## CeSbBr₆ (space group C2/m)
r2SCAN+rVV10 results
nearest-neighbour bond length d(Sb–Br): 2.79 Å
nearest-neighbour bond length d(Ce–Br): 2.89 Å

## Ag₅Se₂S (space group Imm2)
r2SCAN results
nearest-neighbour bond length d(Ag–S): 2.50 Å
nearest-neighbour bond length d(Ag–Se): 2.73 Å